When Cs2NaSmF6 in Fm-3m is calculated with HSE06 (remark: 4f levels left out), the computed bandgap is 9.1 eV.